Relaxed structures from a DFT study of a free-standing (100) film of 6 cation layers cut from non-polar orthorhombic (Pbcn) ZrO2; indexed on a 5.0 × 5.6 × 5.2 Å cell, with 1 × (O replaced by NH) on each face per 29 Å² cell

They can include metastable forms, forms that only their symmetry keeps from distorting, and reference structures, such as a clean host or a free molecule. Many lattices were held, and may come from another functional. Learned potentials proposed many of the starting structures, and made any amorphous part.

A film (2 H, 2 N, 22 O and 12 Zr atoms), relaxed in r2SCAN+rVV10:
38
Lattice="5.183 0 0 0 5.615 0 0 0 30.2" pbc="T T F"
H 1.841 0.544 6.979
O 2.28 0.311 7.799
O 4.945 5.475 7.792
Zr 3.919 1.048 9.011
Zr 1.084 4.595 9.048
O 5.121 2.72 9.625
O 2.507 2.972 9.75
O 2.515 0.029 10.239
N 5.098 0.013 10.352
Zr 1.243 1.659 11.14
Zr 3.797 3.983 11.141
O 3.139 2.124 12.126
O 0.521 3.433 12.118
O 0.609 0.702 12.837
O 3.15 4.91 12.792
Zr 3.928 1.149 13.757
Zr 1.282 4.475 13.751
O 5.018 2.499 14.876
O 2.396 3.142 14.883
O 2.475 0.332 15.005
O 5.071 5.292 15.06
Zr 1.313 1.645 16.116
Zr 3.823 3.988 16.149
O 2.987 2.227 17.212
O 0.306 3.36 17.291
O 2.963 5.063 17.589
O 0.402 0.674 17.668
Zr 1.201 4.553 18.633
Zr 3.967 1.289 18.799
O 2.27 3.162 19.743
O 2.424 0.388 19.845
O 4.9 5.156 19.936
O 4.85 2.282 20.373
Zr 3.308 4.253 21.107
Zr 1.486 1.595 21.209
N 2.05 5.469 22.243
O 2.636 2.758 22.265
H 1.921 5.219 23.221

A film (2 H, 2 N, 22 O and 12 Zr atoms), relaxed in r2SCAN+rVV10:
38
Lattice="5.183 0 0 0 5.615 0 0 0 30.2" pbc="T T F"
H 3.164 5.072 6.989
O 2.652 5.413 7.726
O 0.012 0.1 7.756
Zr 3.947 1.042 8.984
Zr 1.111 4.586 9.008
O 5.133 2.748 9.605
O 2.513 3 9.749
O 2.424 0.137 10.18
N 5.034 5.6 10.319
Zr 1.221 1.676 11.123
Zr 3.789 4 11.131
O 3.087 2.148 12.131
O 0.47 3.448 12.118
O 3.089 4.945 12.75
O 0.554 0.712 12.803
Zr 3.891 1.169 13.74
Zr 1.245 4.496 13.734
O 4.978 2.508 14.871
O 2.355 3.174 14.879
O 2.426 0.363 14.98
O 5.022 5.3 15.034
Zr 1.281 1.668 16.108
Zr 3.79 4.005 16.139
O 2.948 2.25 17.206
O 0.266 3.376 17.286
O 0.358 0.688 17.649
O 2.92 5.088 17.571
Zr 1.163 4.574 18.62
Zr 3.931 1.307 18.788
O 2.23 3.186 19.734
O 2.384 0.411 19.832
O 4.858 5.175 19.921
O 4.812 2.299 20.363
Zr 3.267 4.277 21.097
Zr 1.449 1.619 21.199
N 2.01 5.493 22.232
O 2.598 2.783 22.256
H 1.882 5.245 23.211

A film (2 H, 2 N, 22 O and 12 Zr atoms), relaxed in r2SCAN+rVV10:
38
Lattice="5.183 0 0 0 5.615 0 0 0 30.3" pbc="T T F"
H 4.766 2.291 6.983
O 4.937 2.087 7.904
O 5.06 4.854 7.905
Zr 4.071 0.448 9.124
Zr 0.791 3.54 9.152
O 2.377 4.932 9.658
O 2.433 2.118 9.804
O 5.08 1.897 10.391
N 4.959 4.73 10.488
Zr 1.38 0.578 11.238
Zr 3.504 3.323 11.267
O 2.829 1.56 12.321
O 2.107 4.406 12.265
O 0.265 0.484 12.973
O 4.708 3.242 12.961
Zr 4.007 1.46 14.026
Zr 0.939 4.275 13.998
O 2.504 0.178 14.869
O 2.437 2.997 14.86
O 5.097 2.689 15.407
O 5.026 5.485 15.394
Zr 1.419 1.411 16.249
Zr 3.52 4.216 16.258
O 2.825 2.427 17.314
O 2.119 5.25 17.32
O 0.207 1.274 17.931
O 4.723 4.073 17.96
Zr 4.032 2.312 19.02
Zr 0.893 5.142 19.012
O 2.418 3.841 19.746
O 2.48 1.042 19.817
O 4.987 0.749 20.411
O 5.075 3.544 20.493
Zr 1.537 2.292 21.218
Zr 3.375 5.055 21.178
N 2.176 0.63 22.336
O 2.686 3.482 22.254
H 2.014 0.416 23.317

A film (2 H, 2 N, 22 O and 12 Zr atoms), relaxed in r2SCAN+rVV10:
38
Lattice="5.183 0 0 0 5.615 0 0 0 30.4" pbc="T T F"
H 5.102 2.512 6.991
N 5.101 2.562 8.017
O 2.439 5.516 7.997
Zr 1.283 4.243 8.928
Zr 3.779 1.234 9.024
O 4.844 5.117 9.794
O 2.441 2.819 9.9
O 4.81 2.139 10.565
O 2.317 5.543 10.573
Zr 3.797 3.933 11.38
Zr 1.319 1.499 11.46
O 0.437 3.604 12.367
O 2.937 2.268 12.515
O 0.41 0.638 12.991
O 3.072 4.98 13.03
Zr 3.824 1.151 14.036
Zr 1.264 4.412 14.011
O 5.029 2.522 15.067
O 2.436 3.09 15.126
O 2.438 0.283 15.334
O 5.027 5.329 15.275
Zr 1.233 1.654 16.366
Zr 3.855 4.008 16.39
O 3.001 2.167 17.41
O 0.481 3.44 17.372
O 0.345 0.536 17.886
O 3.028 4.816 18.034
Zr 3.911 1.306 18.941
Zr 1.206 4.487 19.022
O 2.217 0.668 19.835
O 4.908 2.876 19.829
O 5.033 5.601 20.5
O 2.252 3.304 20.608
Zr 1.187 1.57 21.378
Zr 3.875 4.176 21.473
N 2.51 0.243 22.383
O 5.031 2.904 22.405
H 2.512 0.294 23.409

A film (2 H, 2 N, 22 O and 12 Zr atoms), relaxed in r2SCAN+rVV10:
38
Lattice="5.183 0 0 0 5.615 0 0 0 30.4" pbc="T T F"
H 2.271 5.365 6.977
O 4.881 2.325 7.899
N 2.258 5.266 8
Zr 0.884 3.63 8.789
Zr 3.645 0.949 9.032
O 4.871 4.959 9.75
O 2.436 2.739 9.853
O 4.978 2.252 10.4
O 2.592 0.113 10.653
Zr 3.833 3.943 11.369
Zr 1.377 1.566 11.473
O 0.489 3.578 12.379
O 3.03 2.293 12.501
O 0.436 0.616 12.948
O 3.116 4.964 13.056
Zr 3.881 1.144 14.029
Zr 1.313 4.417 14.014
O 5.079 2.518 15.063
O 2.484 3.088 15.128
O 2.486 0.297 15.336
O 5.075 5.341 15.271
Zr 1.291 1.671 16.37
Zr 3.906 4.012 16.385
O 0.527 3.467 17.343
O 3.031 2.198 17.451
O 0.442 0.522 17.898
O 3.084 4.852 18.021
Zr 3.973 1.251 18.927
Zr 1.247 4.487 19.03
O 0.007 2.701 19.747
O 2.391 0.564 19.999
O 5.034 0.075 20.545
O 2.287 3.47 20.648
Zr 1.062 1.865 21.367
Zr 3.484 4.798 21.61
N 4.858 3.165 22.4
O 2.299 0.489 22.499
H 4.872 3.066 23.423

A film (2 H, 2 N, 22 O and 12 Zr atoms), relaxed in r2SCAN+rVV10:
38
Lattice="5.183 0 0 0 5.615 0 0 0 30.4" pbc="T T F"
H 3.068 0.313 7.01
N 2.907 0.527 7.991
O 2.393 3.378 8.074
Zr 3.544 2.189 9.111
Zr 1.707 4.952 9.149
O 0.005 3.44 9.837
O 0.095 0.644 9.919
O 2.602 0.94 10.509
O 2.662 3.739 10.582
Zr 1.047 2.206 11.309
Zr 4.19 5.037 11.318
O 4.876 1.166 12.402
O 0.352 3.963 12.375
O 2.256 2.323 13.011
O 2.957 5.148 13.007
Zr 3.655 1.304 14.082
Zr 1.564 4.108 14.072
O 5.168 2.573 14.937
O 0.053 5.373 14.939
O 2.577 0.076 15.463
O 2.645 2.891 15.461
Zr 1.063 1.345 16.319
Zr 4.155 4.156 16.329
O 4.848 0.325 17.39
O 0.366 3.117 17.392
O 2.283 1.483 17.999
O 2.943 4.301 18.025
Zr 3.638 0.442 19.091
Zr 1.598 3.227 19.083
O 0.07 4.524 19.818
O 0.009 1.709 19.891
O 2.686 2.005 20.482
O 2.596 4.824 20.563
Zr 0.952 0.461 21.29
Zr 4.297 3.312 21.251
O 4.983 4.887 22.325
N 0.315 2.124 22.409
H 0.478 2.339 23.39

A film (2 H, 2 N, 22 O and 12 Zr atoms), relaxed in r2SCAN+rVV10:
38
Lattice="5.183 0 0 0 5.615 0 0 0 30.5" pbc="T T F"
H 4.461 5.051 6.994
O 2.41 0.1 7.793
O 4.931 5.308 7.789
Zr 3.72 1.001 9.048
Zr 1.368 4.545 9.012
O 2.57 2.876 9.628
O 5.141 2.624 9.737
O 5.143 5.572 10.238
N 2.543 5.589 10.354
Zr 1.246 1.617 11.129
Zr 3.871 3.949 11.148
O 3.168 2.156 12.112
O 0.611 3.488 12.093
O 0.591 0.679 12.787
O 3.257 4.891 12.851
Zr 3.924 1.151 13.756
Zr 1.329 4.457 13.757
O 5.106 2.564 14.782
O 2.488 3.082 14.815
O 2.51 0.283 15.022
O 5.131 5.363 15.079
Zr 1.331 1.649 16.087
Zr 3.908 3.958 16.083
O 3.145 2.146 17.077
O 0.472 3.424 17.155
O 3.116 5.033 17.636
O 0.54 0.71 17.715
Zr 1.302 4.547 18.628
Zr 3.874 1.157 18.764
O 2.438 2.921 19.499
O 5.086 5.234 19.928
O 4.951 2.47 20.113
N 2.554 0.116 20.16
Zr 3.579 3.977 20.794
Zr 1.371 1.552 21.085
O 2.521 2.868 22.085
O 0.413 0.598 22.562
H 0.39 0.763 23.506

A film (2 H, 2 N, 22 O and 12 Zr atoms), relaxed in r2SCAN+rVV10:
38
Lattice="5.183 0 0 0 5.615 0 0 0 31.2" pbc="T T F"
H 0.393 3.528 6.992
O 0.411 3.377 7.938
O 2.513 0.055 8.403
Zr 1.366 4.356 9.404
Zr 3.572 1.165 9.696
N 2.545 2.921 10.341
O 4.939 5.262 10.364
O 5.071 2.416 10.578
O 2.431 0.118 10.99
Zr 3.87 3.959 11.732
Zr 1.301 1.746 11.872
O 0.5 3.488 12.813
O 3.077 2.247 12.898
O 0.444 0.591 13.301
O 3.125 4.949 13.401
Zr 3.919 1.124 14.395
Zr 1.328 4.489 14.396
O 5.046 2.476 15.513
O 2.405 0.407 15.597
O 2.405 3.215 15.602
O 5.046 5.283 15.686
Zr 1.328 1.682 16.803
Zr 3.919 3.931 16.805
O 3.126 2.141 17.798
O 0.444 3.399 17.899
O 3.078 5.054 18.302
O 0.5 0.68 18.386
Zr 1.301 4.553 19.328
Zr 3.87 1.151 19.467
O 2.432 2.926 20.208
O 5.072 5.224 20.622
O 4.94 2.455 20.834
N 2.545 0.113 20.858
Zr 3.573 3.972 21.502
Zr 1.366 1.548 21.795
O 2.514 2.862 22.796
O 0.413 0.571 23.262
H 0.396 0.721 24.208

A film (2 H, 2 N, 22 O and 12 Zr atoms), relaxed in r2SCAN+rVV10:
38
Lattice="5.183 0 0 0 5.615 0 0 0 30.9" pbc="T T F"
H 3.031 2.353 7.01
O 3.063 2.515 7.954
O 0.008 0.254 8.427
Zr 4.03 1.563 9.427
Zr 1.061 4.759 9.725
O 2.43 0.651 10.413
N 0.019 3.006 10.362
O 2.562 3.502 10.593
O 5.088 0.197 11.004
Zr 1.335 1.968 11.762
Zr 3.97 4.194 11.882
O 3.125 2.483 12.877
O 0.566 3.7 12.895
O 0.605 0.996 13.406
O 3.125 5.309 13.362
Zr 3.98 1.443 14.391
Zr 1.463 4.705 14.458
O 4.994 2.827 15.533
O 0.001 5.614 15.577
O 2.574 0.643 15.763
O 2.432 3.492 15.788
Zr 1.054 1.751 16.827
Zr 4.034 4.442 16.836
O 4.868 0.661 17.92
O 0.263 3.472 17.929
O 2.339 2.017 18.443
O 2.789 4.793 18.438
Zr 3.602 0.854 19.537
Zr 1.525 3.682 19.583
O 5.124 2.125 20.317
O 5.153 4.925 20.392
O 2.489 5.249 20.947
O 2.582 2.451 21.031
Zr 0.883 0.919 21.745
Zr 4.225 3.684 21.791
O 0.203 2.499 22.821
N 4.858 5.349 22.907
H 4.71 5.561 23.89
